Within LDA, ordered NiSi0.25Ge0.75 (space group No. 31) (+2% uniaxial strain along [001]) is found to have a unit-cell parameter a of 3.317 Å, a cell length b of 10.51 Å, a c-axis lattice parameter of 5.750 Å, a crystal density of 7.969 g/cc, a mean nearest-neighbour distance of 2.290 Å and a smallest first-neighbour distance of nickel of 2.244 Å. Within PBEsol, Ti2ZrNbGe2Si6 (space group No. 21) (+1.6% biaxial strain in the (010) plane) is found to have a unit-cell parameter a of 4.976 Å, a cell length b of 8.647 Å, a c-axis lattice parameter of 8.561 Å, a crystal density of 5.351 g/cc, a mean nearest-neighbour distance of 2.584 Å and a smallest first-neighbour distance of niobium of 2.604 Å. Within PBE, Sn2Si3Ge4C (space group No. 156) (at 8 GPa) is found to have a unit-cell parameter a of 3.802 Å, a c-axis lattice parameter of 16.20 Å, a crystal density of 5.109 g/cc, a mean nearest-neighbour distance of 2.295 Å, a smallest first-neighbour distance of tin of 2.508 Å and a longest Sn bond length in the first coordination shell of 2.571 Å. Within LDA, a sheet of Cd3ZnCl8 is found to have a unit-cell parameter a of 3.669 Å, a cell length b of 12.77 Å, a mean nearest-neighbour distance of 2.511 Å and a height difference Δz between the highest and lowest atoms of 2.981 Å.